Simulation summary

With HSE06 fit to orders, we obtain for Rh6FeCu5O13 (P-6m2, #187) (transition: Néel) a paramagnetic Curie temperature θp by energy-mapping analysis with HSE06 of -1924 K.
Calculations on the (1-10) surface plane of Pd7CoS2 (P1, #1) with DFT (r2SCAN) yield an E_surf of 1.18 J/m2.
Calculations on LiNO3 (P4332, #212) with DFT (r2SCAN) yield an atomic volume of 16.8 Å3/atom.
With r2SCAN+rVV10, we obtain for FeInTe2 (Fdd2) an atomic volume of 30.1 Å3/atom.
Calculations on In2Sc3N5 (I4/mmm, #139) with DFT (r2SCAN) yield a formation energy per atom of -1.25 eV/atom.
With DFT (r2SCAN), we obtain for Al3Ti5Ba (P4/nmm, #129) (remark: the magnetic order is undecided) a net magnetization of 0.01 μB/atom.
Calculations on Fe2AgLiS4 (Pc, #7) with hybrid DFT (HSE06) yield a computed lowest direct bandgap of 2.17 eV.
Calculations on B2 AuCs with DFT (r2SCAN) yield a formation energy per atom of -0.37 eV/atom.